Computed values

Formula & Case & Theory & Remark & Result \\
\hline
amorphous In-Ga-Zn oxide (In:Ga:Zn = 4:2:3) & O atom (bonded to 3 In and 1 Zn; 3.29 Å from the defect) at an O vacancy holding one H (charge -1; as H on metal; the missing O was bonded to 1 In, 1 Ga and 2 Zn; nearest metals Ga at 1.7 Å, Zn at 2.1 Å, In at 2.5 Å, Zn at 2.9 Å and Zn at 3.5 Å) & HSE06 on r²SCAN geometries & such values missed their lab check; a learned potential made the glass; it may ionize in a larger cell; metals trap two of the electrons, and in HSE06 such forms are almost never as stable as charge +1 & ¹⁷O quadrupolar coupling constant C_Q -2.83 MHz \\
gaseous Zr(MeCp)2Me(OMe) & name: methoxo(methyl)bis(methylcyclopentadienyl)zirconium & binary-encounter-Bethe (BEB) theory on Hartree-Fock orbitals with an ωB97M-V threshold & not checked against measurements; Hartree-Fock's electronic state may differ from DFT's & maximum total electron ionization cross section σ_max 38.0 Å²; electron impact energy at maximum σ_ion 75 eV \\